First-principles data

HfZrSe3Te (P3m1), +1% biaxial strain in the (0001) plane; rVV10; mean density of states in a window of roughly ±0.2 eV centred on EF: 0.184 states/eV per atom; strain energy per atom: 1.631 meV atom⁻¹; ⟨σ∥⟩ (tension positive): 1.033 GPa